## TcAg2Zn (P-31m)
r²SCAN results
magnetic moment: 0.00 μB per atom